According to HSE06 hybrid DFT, SrSn5Te6 (space group C2/m, No. 12) has an average volume per atom of 33 Å^3/atom.
At the r2SCAN meta-GGA level, W2Si3C5 (space group Imm2, No. 44) (-3% axial strain in the [010] direction) shows an electronic density of states near the Fermi level (within about 0.2 eV) of 0.374 states/eV per atom, a strain-induced change in total energy of 10.30 meV per atom and a σ_uniaxial (tensile > 0) of -9.679 GPa.
At the HSE06 hybrid DFT level, Pt3PdFe4 (space group P4mm, No. 99) (remark: doubtful: it includes the strain energy of another functional's geometry) shows a ΔEf of -0.4 eV atom⁻¹.
According to r2SCAN+rVV10, Si6C5Sn (space group P3m1, No. 156) (at p = 1.5 GPa) has an average volume per atom of 12 Å^3/atom.
According to DFT (PBEsol), scheelite SrWO4 (-3% axial strain in the [110] direction) has a calculated minimum direct energy gap of 4.274 eV.
According to OFR2, InGaAl2Sb4 (space group P222, No. 16) has a ΔEf of 0.0 eV atom⁻¹.
At the MACE-MPA-0 (machine-learned potential) level, SrAg3 (space group P6_3/mmc, No. 194) (remark: without LO-TO splitting) shows a highest Γ-point phonon frequency of 132 cm^-1.
At the DFT (PBEsol) level, Co3Pt2Ni3 (space group R-3m) shows an average volume per atom of 12 Å^3/atom.